First-principles data

According to r²SCAN ΔSCF, the O_i–Hf_Si pair in β-silicon nitride (charge 0, atom: N with 1 O at 1.49 Å, 2 Si at 1.76 Å and 1 Hf at 2.15 Å, 1.5 Å from the defect) (remark: such values missed their lab check) has a nitrogen 1s core-electron binding energy minus its value at the same site in the defect-free lattice of 1.95 eV, a N 1s BE shift referenced to the mean over N sites in the pristine host of 2.05 eV, an initial-state component of the nitrogen 1s XPS chemical shift, referenced to the same crystallographic site in the defect-free host of 2.07 eV and a final-state contribution to the N 1s core-level shift relative to the same site in the perfect crystal of -0.12 eV.